Computed values

With DFT (PBEsol), we obtain for wurtzite AlN with 33.3% Y on the cation sublattice ((0001) epitaxial film, biaxial strain of +2%, alloy modelled by one Al32Y16N48 SQS, spatially uniform P reversal passing through hexagonal BN-like layers) a spontaneous polarization (half the charge switched along c) of 92.0 μC/cm².